Computed values

At the PBEsol level, YMg2Cu9 (P63/mmc) (r2SCAN structure) shows an average Fermi velocity of 5.39 ×10⁵ m/s.

According to LAK, VP2 (C2/m, #12) (r2SCAN-relaxed structure, b < c < a) has an average Fermi velocity of 3.35 ×10⁵ m/s.